PBEsol ΔSCF on r2SCAN+rVV10 geometries run on ZnO(0001) (wurtzite, hydroxylated, 5.6 bridging OH/nm²), surface Zn atom (bonded to 4 O; 1.3 Å below the adsorbate-free surface's top heavy atom; Zn-O 1.95 to 2.11 Å; one of 2 alike) beside the adsorbed product of the step O-H* + O-GaMe2* → (O)2GaMe* + CH4 (earlier: GaMe3 binds at O-H and loses Me as CH4), surface coverage 0.92 nm⁻² (remark: its lab check passed, but had no case like this; the slab has an unscreened polarization field; the slab's own field lowers the top's lines by roughly 0.2 eV against the substrate's; the product may have lower forms) finished: EB(Zn 2p3/2) − EB(substrate Zn 2p3/2) = 0.50 eV